DFT results

* CaSr5Se6 [C2/m, monoclinic]: r2SCAN+rVV10 (remark: without LO-TO splitting) top zone-centre optical mode 190 cm⁻¹
* Ba3Nb2O18P4 [P-1, triclinic]: r2SCAN meta-GGA specific heat c_v at 298 K 0.457 J/g·K